First-principles data

When SnGeO4 (space group P2_1/c) is calculated with DFT-PBE, the theoretical band gap is 0.73 eV.
When the (001) surface of rock-salt GeC (space group Fm-3m) (10.9 Å film) is calculated with revPBE, the work function is 4.31 eV.
We ran PBE+D3 on the (11-20) surface of CaZn2As2 (space group P-3m1) (thickness t = 8.4 Å) and found that its ionization potential is 4.23 eV.
We ran DFT-PBEsol on germanium-site nitrogen (NGe) in SiGe (space group P-6m2) (+0.8% (0001) epitaxial strain, dopant fraction 1/18) (remark: doubtful) and found that its net spin moment of the cell is 0.477 μB and its largest spin moment on one atom is 0.079 μB.
When LuInO3 (space group C2/m) is calculated with MACE-MPA-0 (machine-learned potential), the volume is 13.9 Å³ per atom.
When Mg4ZnO5 (space group C2/m) is calculated with DFT-r2SCAN, the theoretical widest gap near the Fermi level is 4.358 eV and the theoretical gap between filled and empty levels is 4.358 eV.
When a two-dimensional (2D) nanosheet of ZrTiP2Cl2 (space group Pm) (1-layer) is calculated with r2SCAN+rVV10 (remark: doubtful), the ionization potential is 6.73 eV.
When aluminum-site lead (PbAl) in AgCuNiAl (space group F-43m) (1 in every 8 substituted) is calculated with AM05, the density of states within about 0.4 eV of the Fermi level is 0.420 states/eV per atom.